Simulation summary

We ran r2SCAN+rVV10 on hexagonal ordered Cs0.5Rb2K0.5Sb in P-6m2, no. 187 and found that its energy above the convex hull is 41 meV per atom, its E_coh per atom is 1.84 eV atom⁻¹, its theoretical density is 3.26 g cm⁻³ and its formation energy with SOC is -0.513 eV atom⁻¹.

When hexagonal SrHgSn in P6_3mc, no. 186 is calculated with r2SCAN, the 450 nm reflectance is 60 %, the 550 nm reflectance is 67 %, the 633 nm reflectance is 67 % and the 650 nm reflectance is 67 %.

We ran r2SCAN on rhombohedral Y2Zn15Al2 in R-3m, no. 166 and found that its average Bader volume per Y atom is 16.4 Å3, its average Bader volume per Zn atom is 15.6 Å3 and its average Bader volume per Al atom is 14.6 Å3.

When monoclinic CH4N5Cl in Cc, no. 9 is calculated with r2SCAN+rVV10, the occupation n_2p per C atom is 1.7, the centre of gravity of the occupied C 2p states with respect to the top of the valence band is -6.26 eV, the occupation n_1s per H atom is 0.5, the centre of gravity of the occupied H 1s states with respect to the top of the valence band is -7.21 eV, the occupation n_2p per N atom is 3.3 and the centre of gravity of the occupied N 2p states with respect to the top of the valence band is -5.00 eV.

We ran r2SCAN+rVV10 on monoclinic Sn3Te2Cl2 in C2/m, no. 12 and found that its effective mass of electrons is 0.17 m_0.

We ran r2SCAN on Heusler CuAuZn2 in Fm-3m, no. 225 and found that its occupation n_3d per Cu atom is 9.8, its band center ε_3d − EF of occupied Cu states is -3.17 eV, its occupation n_5d per Au atom is 9.8, its band center ε_5d − EF of occupied Au states is -5.51 eV, its occupation n_3d per Zn atom is 10 and its band center ε_3d − EF of occupied Zn states is -7.86 eV.

When V6AlP in Pm-3 is calculated with r2SCAN, the minimum V–V interatomic distance is 2.26 Å, the shortest V–P bond length is 2.61 Å and the shortest V–Al bond length is 2.64 Å.

We ran r2SCAN shifted to the HSE06 gap on Cs2RbIF6 in P-1 and found that its refractive index at 589 nm at 22° to the c axis is 1.48, its index of refraction at 39° to the a-axis for a wavelength of 589 nm is 1.62 and its refractive index at 589 nm for light polarized at 47° to b is 1.62.

We ran r2SCAN+U on Tl2NpF6 in Cmcm and found that its magnitude of ms(Np) with SOC is 2.48 Bohr magnetons and its total spin moment (SOC included) is 2.87 μB per formula unit.

When triclinic TeSe2 in P1, no. 1 is calculated with r2SCAN+rVV10, the bulk modulus is 19 GPa.

When Li3UTe4 in P2/c is calculated with r2SCAN+rVV10, the effective mass of electrons is 7.60 m_0.

We ran r2SCAN on trigonal Sr3ScTa2O9 in P-3m1, no. 164 and found that its 450 nm reflectance is 8 %, its 550 nm reflectance is 4 %, its 633 nm reflectance is 4 % and its 650 nm reflectance is 3 %.

When trigonal LiInAs in P-3m1, no. 164 is calculated with r2SCAN, the cell volume per atom is 22.9 A^3/atom.

We ran r2SCAN+rVV10 on Cs5Pb2S4 in C2/m and found that its imaginary dielectric function ε2 (interband only) at 0.5 eV is 0.00, its imaginary dielectric function ε2 (interband only) at 0.75 eV is 0.02, its imaginary dielectric function ε2 (interband only) at 1 eV is 0.17, its imaginary dielectric function ε2 (interband only) at 1.25 eV is 0.43, its imaginary dielectric function ε2 (interband only) at 1.5 eV is 1.9 and its imaginary dielectric function ε2 (interband only) at 2 eV is 1.9.

We ran r2SCAN on tetragonal V3MnPd12 in P4/mmm, no. 123 and found that its mean Bader effective charge QB of V is 1.29 e, its mean Bader effective charge QB of Mn is 0.95 e and its mean Bader effective charge QB of Pd is -0.40 e.

When UH2Br2 in C2/m is calculated with r2SCAN+rVV10, the valence band edge splitting ΔEv between spin channels is 1.45 eV and the energy separation between the spin-up and spin-down conduction band minima is 0.71 eV.

We ran r2SCAN on orthorhombic BaMg4Pd in Pmma, no. 51 and found that its bulk modulus is 32 GPa.

When monoclinic C10H10CuN4O6 in P2_1/c, no. 14 is calculated with r2SCAN+rVV10, the m*h,a is 11 m_0.

When orthorhombic Cu3Ag in Imma, no. 74 is calculated with r2SCAN, the 450 nm reflectance is 57 %, the 550 nm reflectance is 67 %, the 633 nm reflectance is 75 % and the 650 nm reflectance is 78 %.

When tetragonal HfIr2Cu in P4/mmm, no. 123 is calculated with r2SCAN, the Drude plasma frequency is 4.49 eV, the √⟨v_F²⟩ is 3.51 ×10⁵ m/s, the product of resistivity and mean free path is 10.7 ×10⁻¹⁶ Ω m², the ωp,min is 3.30 eV, the highest plasma frequency ωp in any direction is 4.99 eV and the ρλ product along the best axis is 8.70 ×10⁻¹⁶ Ω m².

When TiW2Ir9 in P4/mmm is calculated with r2SCAN, the (ρλ)_max (worst transport axis) is 15.4 ×10⁻¹⁶ Ω m².

We ran r2SCAN+rVV10 on Y2S3 in Ia-3 and found that its mean Bader effective charge QB of Y is 2.05 e and its mean Bader effective charge QB of S is -1.37 e.

When trigonal BiNiV2O8 in P-3m1, no. 164 is calculated with r2SCAN+U, the computed smallest direct band-gap energy Eg,dir is 0.82 eV and the computed energy gap including spin-orbit interaction is 0.24 eV.

We ran r2SCAN on rhombohedral ordered Ba0.25Sr0.75Pd2 in R3m, no. 160 and found that its cell volume per atom is 20.5 A^3/atom.

When alpha-tetraphosphorus tetrasulfide in C2/c, no. 15 is calculated with r2SCAN+rVV10, the mean Bader effective charge QB of P is 0.61 e and the mean Bader effective charge QB of S is -0.61 e.

When monoclinic Ti8ZnSb2 in C2/m, no. 12 is calculated with r2SCAN, the mean Bader effective charge QB of Ti is 0.58 e, the mean Bader effective charge QB of Zn is -1.39 e and the mean Bader effective charge QB of Sb is -1.61 e.

When tetragonal La5Au2Bi in I4/mcm, no. 140 is calculated with r2SCAN, the Drude plasma frequency is 2.17 eV, the √⟨v_F²⟩ is 2.47 ×10⁵ m/s, the product of resistivity and mean free path is 27.7 ×10⁻¹⁶ Ω m², the ωp,min is 1.80 eV, the highest plasma frequency ωp in any direction is 2.34 eV and the ρλ product along the best axis is 24.4 ×10⁻¹⁶ Ω m².

When monoclinic C2H12Br4HgN2O in P2_1/m, no. 11 is calculated with r2SCAN+rVV10, the effective mass of electrons is 0.73 m_0.

We ran r2SCAN with spin–orbit coupling on monoclinic C10H24N2O4 in C2/m, no. 12 and found that its valence-band spin splitting Δv is 0.00 meV, its valence-band spin-splitting coefficient α is 0.00 eV Å, its spin splitting ΔCB is 0.00 meV and its spin-splitting coefficient αCB is 0.00 eV Å.

When orthorhombic Sr4(CN2)N2 in Pnma, no. 62 is calculated with r2SCAN with spin–orbit coupling, the valence-band spin splitting Δv is 0.00 meV, the valence-band spin-splitting coefficient α is 0.00 eV Å, the spin splitting ΔCB is 0.00 meV and the spin-splitting coefficient αCB is 0.00 eV Å.

We ran r2SCAN+rVV10 on triclinic SrC4O4·3H2O in P-1, no. 2 and found that its slope of Eg versus pressure is -35.9 meV/GPa, its computed derivative of the band gap with respect to ln V is 1.45 eV, its computed V(∂Eg^dir/∂V) is 0.55 eV and its bulk modulus B is 40.3 GPa.

We ran r2SCAN+rVV10 on monoclinic K(NH3)2Br in C2/c, no. 15 and found that its electron mass 9° off the c-axis is 0.39 m_0, its electron effective mass along [010] is 0.44 m_0 and its effective mass of electrons at an angle of 9° to the normal of the (100) plane is 0.48 m_0.